{"formula": "MgIn2Ga2", "sg": "P4/mbm", "case": "(100) face, 10.8 Å film", "xc": "GGA-PBEsol", "work function [eV]": 4.2}
{"formula": "MnNi3", "sg": "R-3m", "case": "(0001) face, 16.2 Å film", "xc": "HSE", "remark": "doubtful", "work function [eV]": 4.0}
{"formula": "NiTa2S6", "case": "neutral Ta vacancy in a sheet, 27-atom cell", "xc": "r²SCAN", "remark": "doubtful", "work function [eV]": 5.2}
{"formula": "RhNi4Cu4", "sg": "I4/mmm", "case": "(100) surface, 7.6 Å film", "xc": "r2SCAN+rVV10", "work function [eV]": 4.4}